Q: What does transition-state theory on optB88-vdW//r2SCAN+rVV10 give for H2 adsorbed on Cu(100), with half a layer of Cl in fourfold hollows (c(2×2)) (1.01 nm² supercell, gas pressure 10 Pa) (remark: not checked against measurements)?
A: The log10 of the equilibrium fractional coverage by the intact molecule at 250 °C, ignoring reactions is -6.5.

Q: What does transition-state theory on rev-vdW-DF2//r2SCAN+rVV10 give for tetrakis(dimethylamido)hafnium adsorbed on a full inhibitor layer of ethanol (bound by EtOH → C2H5O* + ½ H2; 6.7 per nm²), less one molecule per cell, on pristine (100) surface of TiN (1.78 nm² supercell, gas pressure 10 Pa) (remark: not checked against measurements; with estimated vibrations)?
A: The log10 of the equilibrium fractional coverage by the intact molecule at 250 °C, ignoring reactions is -10.5.

Task: estimate the transition-state theory on HSE06-D3(BJ)//r2SCAN+rVV10 result for (cyclopentadienyl)tris(dimethylamido)hafnium adsorbed on a full inhibitor layer of benzotriazole (bound by benzotriazole + NH2* → C6H4N3* + NH3; 3.4 per nm²), less one molecule per cell, on amorphous Si3N4 film surface with NH2 and NH site densities of 4.3 and 4.3 nm⁻², respectively (1.16 nm² supercell, gas pressure 10 Pa) (remark: not checked against measurements; one patch of a glass that a learned potential made; the slab has a lower form; with estimated vibrations).
Answer: log10 of the equilibrium fractional coverage by the intact molecule at 250 °C, ignoring reactions -6.4

Q: What does transition-state theory on optB88-vdW//r2SCAN+rVV10 give for ethanethiol adsorbed on methylated amorphous SiO2 (a model of SiOCH), with 2.8 Si-CH3 and 1.4 OH per nm² (1.45 nm² cell, gas at 10 Pa) (remark: not checked against measurements; one patch of a glass that a learned potential made; the slab may have a lower form)?
A: The log10 of the equilibrium fractional coverage by the intact molecule at 250 °C, ignoring reactions is -5.2.

Q: What does transition-state theory on optB88-vdW//r2SCAN+rVV10 give for Mo(CO)6 adsorbed on a full inhibitor layer of trimethoxy(propyl)silane (bound by Si(nPr)(OMe)3 → SiC5H13O2* + CH2O* + ½ H2; 2.0 per nm²) on bare Mo(110) (1.54 nm² cell, gas at 10 Pa) (remark: not checked against measurements; with estimated vibrations)?
A: The log10 of the equilibrium fractional coverage by the intact molecule at 250 °C, ignoring reactions is -6.5.

Q: What does transition-state theory on r2SCAN+rVV10 give for tricarbonyl(cycloheptatriene)molybdenum adsorbed on amorphous Al2O3 with 7.2 OH per nm² (1.11 nm² cell, gas at 10 Pa) (remark: not checked against measurements; one patch of a glass that a learned potential made; the slab has a lower form)?
A: The log10 of the equilibrium fractional coverage by the intact molecule at 250 °C, ignoring reactions is -4.6.

Task: estimate the transition-state theory on optB88-vdW//r2SCAN+rVV10 result for tetrakis(dimethylamido)hafnium adsorbed on a full inhibitor layer of (dimethylamino)trimethylsilane (bound by SiMe3(NMe2) + H* → SiC3H9* + C2H7N; 2.5 per nm²) on a-HfO2 (6.7 OH/nm²) (1.19 nm² supercell, gas pressure 10 Pa) (remark: not checked against measurements; one patch of a glass that a learned potential made; with estimated vibrations).
Answer: log10 of the equilibrium fractional coverage by the intact molecule at 250 °C, ignoring reactions -4.4

Q: What does transition-state theory on r2SCAN+rVV10 give for HfCl4 adsorbed on a full inhibitor layer of ethanol (bound by EtOH → C2H5O* + ½ H2; 4.2 per nm²), less one molecule per cell, on bare (111) face of platinum (1.67 nm² supercell, gas pressure 10 Pa) (remark: not checked against measurements; with estimated vibrations)?
A: The log10 of the equilibrium fractional coverage by the intact molecule at 250 °C, ignoring reactions is 0.0.

Task: estimate the transition-state theory on rev-vdW-DF2//r2SCAN+rVV10 result for H2 adsorbed on a full inhibitor layer of acetylacetone (enol) (bound by Hacac → C5H7O2* + ½ H2; 2.7 per nm²) on bare (110) face of tungsten (1.48 nm² supercell, gas pressure 10 Pa) (remark: r2SCAN+rVV10 missed its lab check on layers' densities and losses).
Answer: log10 of the equilibrium fractional coverage by the intact molecule at 250 °C, ignoring reactions -7.5

Q: What does transition-state theory on rev-vdW-DF2//r2SCAN+rVV10 give for H2 adsorbed on a full inhibitor layer of acetic acid (bound by AcOH + OH* → C2H3O2* + H2O; 4.5 per nm²) on hydroxylated m-ZrO2(-111) with 4.5 × 10¹⁴ bridging OH/cm² (1.33 nm² supercell, gas pressure 10 Pa) (remark: r2SCAN+rVV10 missed its lab check on layers' densities and losses)?
A: The log10 of the equilibrium fractional coverage by the intact molecule at 250 °C, ignoring reactions is -7.9.

Q: What does transition-state theory on r2SCAN+rVV10 give for methoxo(methyl)bis(methylcyclopentadienyl)hafnium adsorbed on a full inhibitor layer of butanal (bound by butanal → C4H7O* + ½ H2; 3.8 per nm²), less one molecule per cell, on bare (0001) face of ruthenium (1.57 nm² supercell, gas pressure 10 Pa) (remark: not checked against measurements; with estimated vibrations)?
A: The log10 of the equilibrium fractional coverage by the intact molecule at 250 °C, ignoring reactions is -4.3.

Task: estimate the transition-state theory on HSE06-D3(BJ)//r2SCAN+rVV10 result for H2 adsorbed on amorphous Ta2O5 with 4.7 OH per nm², carrying the product of O-H* + Ru(dmbd)(CO)3 → O-Ru(CO)3(dmbd·H)* (1.27 nm² supercell, gas pressure 10 Pa) (remark: not checked against measurements; one patch of a glass that a learned potential made; the precursor's own reaction is doubtful; the slab has a lower form).
Answer: log10 of the equilibrium fractional coverage by the intact molecule at 250 °C, ignoring reactions -7.0

Q: What does transition-state theory on r2SCAN+rVV10 give for HfCl4 adsorbed on a full inhibitor layer of 3-hexyne (bound by hexyne + H* → C6H11*; 2.8 per nm²), less one molecule per cell, on Cu2O(100) with 5.6 bridging OH per nm² (a model of copper's native oxide) (1.43 nm² cell, gas at 10 Pa) (remark: not checked against measurements; with estimated vibrations)?
A: The log10 of the equilibrium fractional coverage by the intact molecule at 250 °C, ignoring reactions is -0.1.

Q: What does transition-state theory on optB88-vdW//r2SCAN+rVV10 give for bis(ethylcyclopentadienyl)ruthenium adsorbed on a full inhibitor layer of pyridine (bound by pyridine + H* → C5H6N*; 1.4 per nm²) on amorphous TiO2 with 4.1 OH per nm² (1.46 nm² cell, gas at 10 Pa) (remark: not checked against measurements; one patch of a glass that a learned potential made; the reference layer relaxed to a lower form; with estimated vibrations)?
A: The log10 of the equilibrium fractional coverage by the intact molecule at 250 °C, ignoring reactions is -3.7.

Task: estimate the transition-state theory on HSE06-D3(BJ)//r2SCAN+rVV10 result for SiHCl3 adsorbed on a-Si2N2O with mixed termination (1.7 NH2 + 3.4 OH + 3.4 NH per nm²) (1.18 nm² supercell, gas pressure 10 Pa) (remark: not checked against measurements; includes a surface proton's move; one patch of a glass that a learned potential made; the slab has a lower form).
Answer: log10 of the equilibrium fractional coverage by the intact molecule at 250 °C, ignoring reactions -8.5